* hydroxylated (101) face of α-cristobalite (SiO$_{2}$) bearing 4.9 Q³ silanols per nm², etch step (*O)3SiBr + HF(g) → (*O)3SiF + HBr(g) (HF replacing Br), 1.63 nm² cell: HSE06-D3(BJ)//r²SCAN+rVV10 with a CCSD(T) cluster correction (remark: not checked against measurements) energy change on adsorption of the intact reactant (negative if bound) -0.56 eV
* otherwise clean InP(110) surface, reaction H2(g) + Cl* → H* + HCl(g) (exchange with a surface group; the molecule's H atom bonds to the surface group's Cl atom, and the rest of the molecule stays on the surface) at a surface In atom, a neighbouring P bears H, 1.47 nm² cell: r²SCAN+rVV10 (remark: not checked against measurements; that state lies past the path's highest saddle) energy of adsorption before reaction, with negative values for bound states -0.14 eV